Q: What does ωB97M-V//r²SCAN+rVV10 give for SiMe3(OH) adsorbed on Si(100)-(2×1), with one Cl on each dimer atom (coverage 0.85 per nm², intact) (remark: not checked against measurements)?
A: The E_ads (negative for stable adsorption) is -0.34 eV.

Task: estimate the r²SCAN+rVV10 result for tetragonal ZrO2 in P42/nmc with Al at 3.12% and Sc at 3.12% of the cation sites and O vacancies at 1.56% of the O sites for charge neutrality (σ = 0, single SQS configuration, Zr30AlScO63) (remark: this method missed its lab check).
Answer: energy difference from the polar Pca2_1 phase, E − E(Pca2_1) 0.9 meV per formula unit

Q: What does r2SCAN give for Gd-substituted wurtzite GaN (16.7% cation-site substitution) ((0001) film, equibiaxial strain +2%, one SQS realization, cell contents Ga40Gd8N48) (remark: not checked against measurements)?
A: The static dielectric tensor component ε11 = ε22 at constant strain (3 ∥ c) is 11.53 and the ε33^S (static) is 13.44.

Q: What does optB88-vdW//rev-vdW-DF2 give for the reaction SiClF3* → SiF3* + Cl* on Ni/Si-terminated NiSi(111) (remark: not checked against measurements)?
A: The reaction energy at infinite separation of the adsorbed species is -1.30 eV.

Task: estimate the r²SCAN+rVV10 result for an unsupported (110) nanosheet comprising 6 cationic layers of t-Hf0.5Zr0.5O2 (P42/nmc) (indices based on a 3.6 × 3.6 × 5.2 Å unit cell, layered Hf/Zr ordering, 4 adsorbed H2O per face, 26 Å² surface cell) (remark: not checked against measurements).
Answer: mean cation–anion bond length in cation layer 1 (numbered from the surface, average of the two faces) 2.194 Å, mean cation–anion bond length in cation layer 2 (numbered from the surface, average of the two faces) 2.129 Å and mean cation–anion bond length in cation layer 3 (numbered from the surface, average of the two faces) 2.155 Å

Q: What does scalar-relativistic LDA give for an isolated P⁰–I⁰ atom pair (lowest electronic state found, relative to the separated-atom limit) (remark: not checked against measurements)?
A: The energy relative to the separated atoms at R = 1.2 Å is 65.66 eV, the energy relative to the separated atoms at R = 1.3 Å is 43.94 eV, the energy relative to the separated atoms at R = 1.4 Å is 28.46 eV, the energy relative to the separated atoms at R = 1.5 Å is 17.59 eV, the energy relative to the separated atoms at R = 1.6 Å is 10.10 eV and the energy relative to the separated atoms at R = 1.8 Å is 1.641 eV.

Q: What does transition-state theory on rev-vdW-DF2//r²SCAN+rVV10 give for the reaction Mo(CO)6 → Mo(CO)5* + CO at a full inhibitor layer of (dimethylamino)dimethyl(octyl)silane (bound by SiMe2(nOct)(NMe2) + H* → SiC10H23* + C2H7N; 2.7 per nm²) on a-Al2O3 slab with 7.2 surface OH per nm² (1.11 nm² supercell, gas pressure 10 Pa) (remark: not checked against measurements; from a constrained structure, not a true saddle; one patch of a glass that a learned potential made; the final products' energy is unknown; the slab has a lower form; with estimated vibrations)?
A: The log10 of the net rate per site in s⁻¹ at 150 °C, ignoring competing reactions is -71.6, the log10 of the net rate per site in s⁻¹ at 250 °C, ignoring competing reactions is -58.0 and the log10 of the net rate per site in s⁻¹ at 350 °C, ignoring competing reactions is -48.7.

Q: What does transition-state theory on r²SCAN+rVV10 give for the etch step (*Ge)(*Si)GeCl2 + HCl(g) → (*Si)GeCl3 + *GeH (HCl breaking the Ge-Ge back bond; once the site has reacted with 1 Cl2) on (2×1)-reconstructed Si0.5Ge0.5(100) surface with each dimer atom terminated by one chlorine atom (at the Ge that starts bonded to Cl at 2.18, Cl at 2.27, Si at 2.44 and Ge at 2.52 Å, whose 2.52 Å bond breaks, 1.22 nm² cell) (remark: this method missed its lab check on barriers; includes the strain of a crowded layer; one random arrangement of the alloy)?
A: The log10 of the forward rate per vacant site (s⁻¹) from the gas at a reactant partial pressure of 1 Torr and 25 °C is -19.1, the log10 of the forward rate per vacant site (s⁻¹) from the gas at a reactant partial pressure of 1 Torr and 250 °C is -9.4, the log10 of the forward rate per vacant site (s⁻¹) from the gas at a reactant partial pressure of 1 Torr and 600 °C is -4.1, the log10 of the rate constant in s⁻¹ for passage from the adsorbed state through the TS at 25 °C is -12.8 and the log10 of the rate constant in s⁻¹ for passage from the adsorbed state through the TS at 250 °C is -2.2.

Q: What does HSE06 on r²SCAN geometries give for an O atom (neighbours Ga at 1.83 Å (which has 3 O), Zn at 1.94 Å (4 O), Zn at 1.97 Å (4 O); 2.73 Å from the defect) at an O vacancy (charge +1; the missing O was bonded to 1 In, 1 Ga and 2 Zn; nearest metals Zn at 1.8 Å, Ga at 1.9 Å, In at 2.2 Å, Zn at 2.4 Å and In at 3.4 Å) in amorphous In-Ga-Zn oxide (In:Ga:Zn = 1:1:2) (remark: not checked against measurements; a learned potential made the glass; it may ionize in a larger cell; this form is never the stable one in HSE06)?
A: The ¹⁷O isotropic hyperfine coupling constant is -50.1 MHz, the smallest-magnitude principal value of the ¹⁷O hyperfine tensor is -38.4 MHz, the ¹⁷O HFC tensor principal value of intermediate magnitude is -38.7 MHz and the ¹⁷O hyperfine principal value (largest in magnitude) is -73.4 MHz.

Task: estimate the rev-vdW-DF2 result for the reaction AlH(iPr-amd)* → Al(iPr-amd)* + H* on Cu(111) (iPr-amd: N,N'-diisopropylacetamidinate).
Answer: Al–H distance in the transition state, breaking bond 2.02 Å, absolute value of the transition-state imaginary frequency, frozen slab 222 cm⁻¹, net QTAIM charge on the adsorbate in the transition state 0.64 e and ZPE difference between transition state and initial state -0.07 eV

Task: estimate the HSE06 on r²SCAN geometries result for an O atom (bonded to 2 In and 2 Zn at 1.98 to 2.21 Å) in amorphous ternary oxide containing indium and zinc in a mole ratio of 1 to 3 (quenched structure 2, no defects) (remark: such values missed their lab check; a learned potential made the glass).
Answer: ¹⁷O quadrupolar coupling constant C_Q 1.53 MHz

Q: What does r²SCAN+rVV10 give for a freestanding HfO2 membrane with (111) faces and 5 cation layers, derived from the cubic Fm-3m polymorph (2 H2O(ads) per side per cell, cell area 44 Å²) (remark: this method missed its lab check; the film left that phase as it relaxed, and what it became depends on the search; the bare film was held to its symmetry)?
A: The energy of adsorption on the initially bare film, per H2O (negative when energetically favoured) is -1.690 eV.

Task: estimate the HSE06 on r²SCAN geometries result for an In atom (bonded to 6 O; 3.30 Å from the defect) at interstitial H (charge -1; as H on metal; nearest metals Zn at 1.6 Å, In at 2.0 Å, In at 3.3 Å, Ga at 3.4 Å and In at 3.6 Å) in amorphous InGaZnO_x (In/Ga/Zn molar ratio 2/2/1) (remark: such values missed their lab check, which had only other elements; a learned potential made the glass; usually not the lowest form at this charge; includes a lasting rearrangement of the glass; the sign means little, as η is near 1).
Answer: C_Q (e²qQ/h) of ¹¹⁵In 248 MHz

Task: estimate the B2GP-PLYP-D3(BJ)//ωB97X-D3(BJ) result for the gas-phase dissociation GaF3(SMe2) → GaF2(SMe2) + F (remark: not checked against measurements).
Answer: BDE at 0 K 5.55 eV

Q: What does rev-vdW-DF2 give for the reaction Si2Cl6* → SiCl2SiCl3* + Cl* on Si-terminated tetragonal MoSi2(112) (remark: not checked against measurements)?
A: The reaction energy at infinite separation of the adsorbed species is -1.52 eV.

Task: estimate the r²SCAN+rVV10 result for the reaction pyrrole → NC4H4* + H* (by N-H scission) on bare (110) face of molybdenum (surface cell area 1.12 nm²).
Answer: Bader charge on the reacting N atom in the transition state -1.08 e and Bader charge on the reacting H atom in the transition state 0.03 e